{"compound": "cubic PdCo3Fe4", "space_group": "#229", "system": "+1.2% shear strain between [001] and [110]", "method": "EAM (force field)", "energy difference ΔE with respect to the unstrained lattice [meV/atom]": 0.630, "shear stress τ [GPa]": 1.424}
{"compound": "S", "space_group": "P3121", "system": "+1.6% biaxial strain in the (11-20) plane", "method": "PBE+D4", "energy difference ΔE with respect to the unstrained lattice [meV/atom]": 2.717, "direction-averaged in-plane stress σip (positive for tension) [GPa]": 1.179}
{"compound": "perovskite lanthanum lutetium oxide", "system": "+1.6% biaxial strain in the (010) plane", "method": "MACE-MPA-0 (machine-learned potential)", "energy difference ΔE with respect to the unstrained lattice [meV/atom]": 5.968, "direction-averaged in-plane stress σip (positive for tension) [GPa]": 4.011}
{"compound": "trigonal GaIn3Se2S2", "space_group": "#156", "system": "+3% biaxial strain in the (0001) plane", "method": "PET-MAD-S 1.6+D3(BJ) (machine-learned potential)", "energy difference ΔE with respect to the unstrained lattice [meV/atom]": 13.52, "direction-averaged in-plane stress σip (positive for tension) [GPa]": 2.591}
{"compound": "orthorhombic PdPtGe2", "space_group": "#31", "system": "+2% uniaxial strain along [100], other dimensions held", "method": "SevenNet-0 (machine-learned potential)", "energy difference ΔE with respect to the unstrained lattice [meV/atom]": 2.747, "uniaxial stress (tension positive) [GPa]": 2.571}
{"compound": "hexagonal nickel nitride", "system": "+1% biaxial strain in the (0001) plane", "method": "PET-OMat-S (machine-learned potential)", "energy difference ΔE with respect to the unstrained lattice [meV/atom]": 1.438, "direction-averaged in-plane stress σip (positive for tension) [GPa]": 2.322}
{"compound": "trigonal InCu2ScO4", "space_group": "#164", "system": "+1.5% biaxial strain in the (0001) plane", "method": "PBEsol", "energy difference ΔE with respect to the unstrained lattice [meV/atom]": 2.750}
{"compound": "cubic indium", "space_group": "#220", "system": "-1% biaxial strain in the (001) plane", "method": "PBEsol", "energy difference ΔE with respect to the unstrained lattice [meV/atom]": 1.362, "direction-averaged in-plane stress σip (positive for tension) [GPa]": -0.573}
{"compound": "gallium selenide", "system": "nanosheet, +1% biaxial strain in its plane", "method": "MACE-MPA-0 (machine-learned potential)", "energy difference ΔE with respect to the unstrained lattice [meV/atom]": 1.726, "mean normal membrane stress (tension positive) [N/m]": 0.864}
{"compound": "cubic zirconium silicate", "space_group": "#216", "system": "-0.5% biaxial strain in the (110) plane", "method": "r2SCAN", "energy difference ΔE with respect to the unstrained lattice [meV/atom]": 0.403, "direction-averaged in-plane stress σip (positive for tension) [GPa]": -0.551}
{"compound": "orthorhombic FeNi3", "space_group": "#59", "system": "+2% biaxial strain in the (001) plane", "method": "EAM (force field)", "energy difference ΔE with respect to the unstrained lattice [meV/atom]": 9.278, "direction-averaged in-plane stress σip (positive for tension) [GPa]": 6.434}
{"compound": "trigonal ordered ZnSe0.5Te0.5", "space_group": "#156", "system": "+2% biaxial strain in the (10-10) plane", "method": "Stillinger-Weber (force field)", "energy difference ΔE with respect to the unstrained lattice [meV/atom]": 7.617, "direction-averaged in-plane stress σip (positive for tension) [GPa]": 2.314}
{"compound": "tetragonal perovskite strontium stannate", "system": "+3% biaxial strain in the (100) plane, other dimensions held", "method": "r2SCAN", "energy difference ΔE with respect to the unstrained lattice [meV/atom]": 25.97, "direction-averaged in-plane stress σip (positive for tension) [GPa]": 10.01}
{"compound": "monoclinic ZrHf2GeSi2N8", "space_group": "#5", "system": "+1% uniaxial strain along [010]", "method": "PET-OMAD-S (machine-learned potential)", "energy difference ΔE with respect to the unstrained lattice [meV/atom]": 0.568, "uniaxial stress (tension positive) [GPa]": 1.591}
{"compound": "hexagonal In2Mg2O5", "space_group": "#194", "system": "+1% biaxial strain in the (11-20) plane", "method": "r2SCAN", "energy difference ΔE with respect to the unstrained lattice [meV/atom]": 1.349, "direction-averaged in-plane stress σip (positive for tension) [GPa]": 1.849}
{"compound": "TaNbO5", "space_group": "Pm", "system": "+1% biaxial strain in the (001) plane", "method": "PET-OMat-S (machine-learned potential)", "energy difference ΔE with respect to the unstrained lattice [meV/atom]": 3.843, "direction-averaged in-plane stress σip (positive for tension) [GPa]": 4.263}
{"compound": "hexagonal rubidium magnesium fluoride", "system": "+2.4% biaxial strain in the (0001) plane", "method": "PBEsol", "energy difference ΔE with respect to the unstrained lattice [meV/atom]": 5.041, "direction-averaged in-plane stress σip (positive for tension) [GPa]": 2.710}
{"compound": "ZnTe", "space_group": "F-43m", "system": "+2.25% biaxial strain in the (001) plane", "method": "MACE-MPA-0 (machine-learned potential)", "energy difference ΔE with respect to the unstrained lattice [meV/atom]": 4.952, "direction-averaged in-plane stress σip (positive for tension) [GPa]": 1.159}
{"compound": "MgSn5O6", "space_group": "P4mm", "system": "-1.2% biaxial strain in the (001) plane", "method": "PBE+D3(BJ)", "energy difference ΔE with respect to the unstrained lattice [meV/atom]": 2.895, "direction-averaged in-plane stress σip (positive for tension) [GPa]": -2.115}
{"compound": "Sn3Ge3N8", "space_group": "P-6", "system": "-3% biaxial strain in the (0001) plane, other dimensions held", "method": "PBEsol", "energy difference ΔE with respect to the unstrained lattice [meV/atom]": 19.61, "direction-averaged in-plane stress σip (positive for tension) [GPa]": -7.663}
{"compound": "trigonal Zr2HfS6", "space_group": "#164", "system": "-4.5% biaxial strain in the (0001) plane", "method": "rev-vdW-DF2", "energy difference ΔE with respect to the unstrained lattice [meV/atom]": 30.13, "direction-averaged in-plane stress σip (positive for tension) [GPa]": -2.287}
{"compound": "triclinic In3AlSc2N6", "space_group": "#1", "system": "+1.5% biaxial strain in the (010) plane, other dimensions held", "method": "CHGNet 0.3.0 (machine-learned potential)", "energy difference ΔE with respect to the unstrained lattice [meV/atom]": 4.974, "direction-averaged in-plane stress σip (positive for tension) [GPa]": 3.541}
{"compound": "rhombohedral Ti2NiCoO6", "space_group": "#146", "system": "+1.2% uniaxial strain along [0001]", "method": "rigid-ion Morse (force field)", "remark": "not the ground state", "energy difference ΔE with respect to the unstrained lattice [meV/atom]": 1.127, "uniaxial stress (tension positive) [GPa]": 2.860}
{"compound": "orthorhombic MgCa3F8", "space_group": "#65", "system": "-3% biaxial strain in the (010) plane", "method": "PBEsol", "energy difference ΔE with respect to the unstrained lattice [meV/atom]": 15.43, "direction-averaged in-plane stress σip (positive for tension) [GPa]": -6.809}